Simulation summary

| Compound | Case | Theory | Remark | Quadrupole coupling C_Q of ¹⁷O [MHz] |
|---|---|---|---|---|
| low-density non-crystalline InGaZnO4 (mass density 5.53 g/cm³) | O atom (bonded to 2 In and 1 Zn; 2.88 Å from the defect) at an O vacancy holding one H (charge -1; as H on metal; the missing O was bonded to 1 Ga and 3 Zn; nearest metals Zn at 2.0 Å, Ga at 2.2 Å, Zn at 2.5 Å, Zn at 2.5 Å and Zn at 2.7 Å) | HSE06 on r2SCAN geometries | such values missed their lab check; a learned potential made the glass; it may ionize in a larger cell; metals trap two of the electrons, and in HSE06 such forms are almost never as stable as charge +1 | 5.18 |